Computed values

Sc₂SiSe (R3̄m, #166)
functional: r²SCAN
heat of formation: -1.32 eV atom⁻¹

K4ThPa3O12 (Im-3m)
functional: r²SCAN
heat of formation: -3.22 eV atom⁻¹